Relaxed structures from a DFT study of aniline adsorbed on bare rutile GeO2(110)

They can include metastable forms and reference structures, such as a clean host or a free molecule. Learned potentials proposed many of the starting structures, and made any amorphous part.

A slab (C6Ge48H7NO96), relaxed in r2SCAN+rVV10 with the first 72 atoms held:
158
Lattice="10.6193 0 0 3.3333 10.0826 0 0 0 33" pbc="T T F"
O 6.471 0.84 5
O 8.796 2.521 5
O 11.121 4.201 5
O 2.828 5.881 5
O 5.153 7.562 5
O 7.479 9.242 5
Ge 5.308 0 6.067
Ge 7.633 1.681 6.067
Ge 9.959 3.361 6.067
Ge 12.284 5.041 6.067
Ge 3.99 6.722 6.067
Ge 6.316 8.402 6.067
O 8.778 0.096 6.162
O 4.163 1.584 6.163
O 11.103 1.776 6.162
O 6.489 3.264 6.163
O 2.809 3.457 6.162
O 8.814 4.944 6.163
O 5.135 5.137 6.162
O 11.139 6.625 6.163
O 7.46 6.818 6.162
O 2.846 8.305 6.163
O 9.786 8.498 6.162
O 5.171 9.986 6.163
Ge 10.618 0 6.459
Ge 2.324 1.68 6.459
Ge 4.649 3.361 6.459
Ge 6.975 5.041 6.459
Ge 9.3 6.722 6.459
Ge 11.626 8.402 6.459
O 6.47 0.84 7.44
O 8.796 2.52 7.44
O 11.121 4.2 7.44
O 2.827 5.881 7.44
O 5.153 7.561 7.44
O 7.478 9.242 7.44
O 10.617 0 8.256
O 2.323 1.68 8.256
O 4.649 3.361 8.256
O 6.974 5.041 8.256
O 9.299 6.722 8.256
O 11.625 8.402 8.256
Ge 6.47 0.84 9.282
Ge 8.795 2.52 9.282
Ge 11.121 4.2 9.282
Ge 2.827 5.881 9.282
Ge 5.152 7.561 9.282
Ge 7.478 9.242 9.282
O 8.347 0.692 9.391
O 4.593 0.988 9.39
O 10.672 2.372 9.391
O 6.918 2.668 9.39
O 2.378 4.053 9.391
O 9.244 4.349 9.39
O 4.704 5.733 9.391
O 11.569 6.029 9.39
O 7.029 7.413 9.391
O 3.276 7.71 9.39
O 9.355 9.094 9.391
O 5.601 9.39 9.39
Ge 1.161 0.84 9.512
Ge 3.486 2.52 9.512
Ge 5.811 4.201 9.512
Ge 8.137 5.881 9.512
Ge 10.462 7.562 9.512
Ge 12.788 9.242 9.512
O 10.617 -0.001 10.677
O 2.323 1.68 10.677
O 4.649 3.36 10.677
O 6.974 5.041 10.677
O 9.3 6.721 10.677
O 11.625 8.402 10.677
O 6.482 0.854 11.25
O 2.823 5.882 11.245
O 5.15 7.563 11.247
O 7.476 9.244 11.243
O 8.796 2.526 11.273
O 11.104 4.194 11.256
Ge 5.312 0.005 12.391
Ge 12.275 5.035 12.401
Ge 3.985 6.721 12.408
Ge 6.314 8.404 12.409
O 8.743 0.143 12.539
O 4.2 1.533 12.532
Ge 7.65 1.694 12.453
O 11.069 1.823 12.544
Ge 9.945 3.352 12.469
O 2.774 3.507 12.526
O 5.094 5.192 12.527
O 11.175 6.578 12.534
O 7.419 6.873 12.527
O 2.881 8.253 12.534
O 9.748 8.552 12.521
O 5.208 9.933 12.534
Ge 10.615 0.001 12.64
Ge 2.323 1.681 12.639
O 6.52 3.221 12.55
Ge 4.645 3.363 12.636
O 8.844 4.901 12.554
Ge 6.971 5.044 12.635
Ge 9.298 6.726 12.63
Ge 11.623 8.403 12.634
O 6.459 0.826 13.652
O 8.791 2.511 13.738
O 11.145 4.21 13.666
O 2.832 5.882 13.664
O 5.151 7.56 13.667
O 7.477 9.24 13.662
O 2.336 1.674 14.481
O 4.628 3.376 14.482
O 6.946 5.071 14.483
O 9.287 6.761 14.472
O 11.62 8.4 14.481
O 3.334 10.069 14.483
Ge 6.455 0.836 15.431
Ge 11.132 4.211 15.466
Ge 2.831 5.885 15.454
Ge 5.147 7.566 15.456
Ge 7.468 9.241 15.453
O 9.302 4.353 15.636
O 10.671 2.438 15.693
Ge 8.798 2.532 15.654
O 6.901 2.604 15.706
O 8.271 0.717 15.756
Ge 1.152 0.859 15.832
O 4.62 0.933 15.755
O 2.353 4.116 15.76
Ge 5.803 4.187 15.827
O 4.674 5.79 15.784
Ge 8.144 5.884 15.797
O 11.614 5.993 15.751
O 6.983 7.46 15.772
Ge 10.461 7.571 15.842
O 3.312 7.66 15.765
O 9.304 9.145 15.763
Ge 12.77 9.25 15.833
O 5.632 9.337 15.766
Ge 3.481 2.524 15.855
O 10.591 0.025 16.91
O 2.323 1.674 16.922
O 4.649 3.363 16.931
O 7.028 4.978 16.912
O 9.283 6.731 16.908
O 11.624 8.398 16.928
N 8.701 2.749 17.724
H 8.049 3.551 17.777
H 9.982 5.11 17.99
H 8.237 1.921 18.089
C 10.499 4.265 18.435
C 9.925 2.996 18.462
H 12.168 5.454 19.044
H 10.085 0.967 19.143
C 10.53 1.954 19.147
C 11.724 4.465 19.065
C 1.737 3.42 19.726
C 1.126 2.175 19.78
H 2.701 3.575 20.195
H 1.61 1.354 20.294

A slab (C6Ge48H7NO96), relaxed in r2SCAN+rVV10 with the first 72 atoms held:
158
Lattice="10.6193 0 0 3.3333 10.0826 0 0 0 33" pbc="T T F"
O 6.471 0.84 5
O 8.796 2.521 5
O 11.121 4.201 5
O 2.828 5.881 5
O 5.153 7.562 5
O 7.479 9.242 5
Ge 5.308 0 6.067
Ge 7.633 1.681 6.067
Ge 9.959 3.361 6.067
Ge 12.284 5.041 6.067
Ge 3.99 6.722 6.067
Ge 6.316 8.402 6.067
O 8.778 0.096 6.162
O 4.163 1.584 6.163
O 11.103 1.776 6.162
O 6.489 3.264 6.163
O 2.809 3.457 6.162
O 8.814 4.944 6.163
O 5.135 5.137 6.162
O 11.139 6.625 6.163
O 7.46 6.818 6.162
O 2.846 8.305 6.163
O 9.786 8.498 6.162
O 5.171 9.986 6.163
Ge 10.618 0 6.459
Ge 2.324 1.68 6.459
Ge 4.649 3.361 6.459
Ge 6.975 5.041 6.459
Ge 9.3 6.722 6.459
Ge 11.626 8.402 6.459
O 6.47 0.84 7.44
O 8.796 2.52 7.44
O 11.121 4.2 7.44
O 2.827 5.881 7.44
O 5.153 7.561 7.44
O 7.478 9.242 7.44
O 10.617 0 8.256
O 2.323 1.68 8.256
O 4.649 3.361 8.256
O 6.974 5.041 8.256
O 9.299 6.722 8.256
O 11.625 8.402 8.256
Ge 6.47 0.84 9.282
Ge 8.795 2.52 9.282
Ge 11.121 4.2 9.282
Ge 2.827 5.881 9.282
Ge 5.152 7.561 9.282
Ge 7.478 9.242 9.282
O 8.347 0.692 9.391
O 4.593 0.988 9.39
O 10.672 2.372 9.391
O 6.918 2.668 9.39
O 2.378 4.053 9.391
O 9.244 4.349 9.39
O 4.704 5.733 9.391
O 11.569 6.029 9.39
O 7.029 7.413 9.391
O 3.276 7.71 9.39
O 9.355 9.094 9.391
O 5.601 9.39 9.39
Ge 1.161 0.84 9.512
Ge 3.486 2.52 9.512
Ge 5.811 4.201 9.512
Ge 8.137 5.881 9.512
Ge 10.462 7.562 9.512
Ge 12.788 9.242 9.512
O 10.617 -0.001 10.677
O 2.323 1.68 10.677
O 4.649 3.36 10.677
O 6.974 5.041 10.677
O 9.3 6.721 10.677
O 11.625 8.402 10.677
O 6.487 0.847 11.25
O 2.826 5.878 11.245
O 5.153 7.559 11.247
O 7.479 9.24 11.243
O 8.801 2.52 11.273
O 11.109 4.187 11.256
Ge 5.314 0.003 12.391
Ge 12.275 5.035 12.4
Ge 3.988 6.718 12.408
Ge 6.317 8.4 12.409
O 8.746 0.14 12.55
O 4.202 1.531 12.521
Ge 7.651 1.692 12.453
O 6.521 3.217 12.54
Ge 9.946 3.351 12.469
O 2.775 3.506 12.534
O 8.847 4.898 12.544
O 5.095 5.188 12.534
O 11.176 6.576 12.526
O 7.421 6.87 12.534
O 2.884 8.25 12.528
O 9.749 8.55 12.532
O 5.21 9.93 12.527
Ge 2.327 1.678 12.63
O 11.071 1.819 12.553
Ge 4.649 3.359 12.634
Ge 6.975 5.039 12.64
Ge 9.3 6.721 12.639
Ge 11.626 8.398 12.636
Ge 3.332 10.078 12.636
O 6.453 0.834 13.652
O 8.785 2.519 13.739
O 11.137 4.221 13.666
O 2.829 5.885 13.664
O 5.151 7.561 13.667
O 7.475 9.242 13.662
O 2.356 1.656 14.472
O 4.645 3.357 14.482
O 6.962 5.049 14.483
O 9.297 6.735 14.481
O 11.632 8.378 14.482
O 3.35 10.046 14.483
Ge 6.461 0.827 15.431
Ge 11.133 4.208 15.465
Ge 2.832 5.884 15.454
Ge 5.154 7.556 15.457
Ge 7.473 9.233 15.453
O 10.694 2.426 15.637
O 8.279 0.695 15.706
Ge 8.807 2.519 15.654
O 9.305 4.327 15.694
Ge 1.165 0.846 15.798
O 4.625 0.924 15.764
Ge 3.494 2.517 15.842
O 6.918 2.588 15.756
O 2.358 4.107 15.751
Ge 5.813 4.182 15.833
O 4.668 5.784 15.765
Ge 8.152 5.867 15.832
O 11.621 5.985 15.76
O 6.988 7.46 15.766
O 3.32 7.664 15.783
O 9.31 9.137 15.755
Ge 12.771 9.239 15.827
O 5.63 9.332 15.772
Ge 10.463 7.556 15.855
O 10.573 0.07 16.912
O 2.326 1.663 16.909
O 4.645 3.361 16.928
O 6.99 5.009 16.91
O 9.293 6.723 16.922
O 11.627 8.401 16.931
N 8.981 2.356 17.724
H 9.54 1.485 17.775
H 1.003 2.837 17.995
H 8.049 2.171 18.087
C 10.98 3.59 18.441
C 9.595 3.44 18.465
H 7.715 4.221 19.145
C 11.55 4.691 19.076
H 2.009 4.804 19.057
C 8.791 4.337 19.15
C 10.752 5.615 19.737
C 9.378 5.422 19.788
H 11.198 6.481 20.209
H 8.747 6.136 20.302
